crystal, case, method, remark, result
β-Si3N4(0001) with 6.0 OH and 6.0 NH per nm², "reaction O-H* + HfCl4 → O-HfCl3* + HCl at a full inhibitor layer of (dimethylamino)trimethylsilane (bound by SiMe3(NMe2) + H* → SiC3H9* + C2H7N; 2.0 per nm²), 1.50 nm² cell, gas at 10 Pa", transition-state theory on optB88-vdW//r2SCAN+rVV10, "not checked against measurements; from a constrained structure, not a true saddle; the slab has a lower form; with estimated vibrations", "log10 of the net rate per site in s⁻¹, ignoring competing reactions (150 °C) -11.6; log10 of the net rate per site in s⁻¹, ignoring competing reactions (250 °C) -9.6; log10 of the net rate per site in s⁻¹, ignoring competing reactions (350 °C) -8.2"
bare Ru(0001) slab, "reaction TiI4 → TiI3* + I*, lateral cell area 1.01 nm², under 10 Pa of gas", transition-state theory on r2SCAN+rVV10, this method missed its lab check on sticking probabilities; a lower path may exist; other bonds change too, "log10 of the net rate per site in s⁻¹, ignoring competing reactions (150 °C) 4.0; log10 of the net rate per site in s⁻¹, ignoring competing reactions (250 °C) 4.0; log10 of the net rate per site in s⁻¹, ignoring competing reactions (350 °C) 4.0; log10 of the net rate per site in s⁻¹, ignoring competing reactions (450 °C) 3.9"
amorphous HfO₂ film surface with an areal OH density of 6.7/nm², "reaction C2H5O* + H2O → EtOH + OH* at a full inhibitor layer of ethanol (bound by EtOH + OH* → C2H5O* + H2O; 5.9 per nm²), lateral cell area 1.19 nm², under 10 Pa of gas", transition-state theory on ωB97M-V//r2SCAN+rVV10, r2SCAN+rVV10 missed its lab check on layers' densities and losses; one patch of a glass that a learned potential made; the reference surface relaxed to a lower form, "log10 of the net rate per site in s⁻¹, ignoring competing reactions (150 °C) 3.1; log10 of the net rate per site in s⁻¹, ignoring competing reactions (250 °C) 3.8; log10 of the net rate per site in s⁻¹, ignoring competing reactions (350 °C) 3.5; log10 of the net rate per site in s⁻¹, ignoring competing reactions (450 °C) 3.2"
methylated amorphous SiO₂ with 2.8 × 10¹⁴ Si-CH₃/cm² and 1.4 × 10¹⁴ OH/cm² (SiOCH model), "reaction Ru(tmm)(CO)3 → Ru(tmm)(CO)2* + CO (Ru(tmm)(CO)3 = tricarbonyl(trimethylenemethane)ruthenium) at a full inhibitor layer of methanesulfonic acid (bound by MeSO3H + OH* → CH3SO3* + H2O; 0.7 per nm²), lateral cell area 1.45 nm², under 10 Pa of gas", transition-state theory on HSE06-D3(BJ)//r2SCAN+rVV10, not checked against measurements; one patch of a glass that a learned potential made; the slab may have a lower form; with estimated vibrations, "log10 of the net rate per site in s⁻¹, ignoring competing reactions (150 °C) -16.3; log10 of the net rate per site in s⁻¹, ignoring competing reactions (250 °C) -13.3; log10 of the net rate per site in s⁻¹, ignoring competing reactions (350 °C) -11.3"
bare W(110), "reaction Mo(CO)6 → Mo(CO)6* (between the inhibitors) at a full inhibitor layer of bis(dimethylamino)dimethylsilane (bound by SiMe2(NMe2)2 → SiC4H12N* + C2H6N*; 1.3 per nm²), 1.48 nm² cell, gas at 10 Pa", transition-state theory on optB88-vdW//r2SCAN+rVV10, "not checked against measurements; from a constrained structure, not a true saddle; the inhibitors move aside, over an unknown barrier; the top may be a constrained point on the way into the layer; with estimated vibrations", "log10 of the net rate per site in s⁻¹, ignoring competing reactions (150 °C) -2.5; log10 of the net rate per site in s⁻¹, ignoring competing reactions (250 °C) -2.5; log10 of the net rate per site in s⁻¹, ignoring competing reactions (350 °C) -2.4"
amorphous Al₂O₃ film surface with an areal OH density of 7.2/nm², "reaction O-[C3H7Cl2Si]* + MoO2Cl2 → O-MoOCl2(O[C3H7Cl2Si])* at a full inhibitor layer of trichloro(propyl)silane (bound by Si(nPr)Cl3 + H* → SiC3H7Cl2* + HCl; 2.7 per nm²), lateral cell area 1.11 nm², under 10 Pa of gas", transition-state theory on optB88-vdW//r2SCAN+rVV10, "not checked against measurements; an unconfirmed saddle; one patch of a glass that a learned potential made; the product can fall back, so it assumes a further step that takes 1 s; the slab has a lower form; with estimated vibrations", "log10 of the net rate per site in s⁻¹, ignoring competing reactions (250 °C) -4.7; log10 of the net rate per site in s⁻¹, ignoring competing reactions (400 °C) -6.7; log10 of the net rate per site in s⁻¹, ignoring competing reactions (550 °C) -8.0"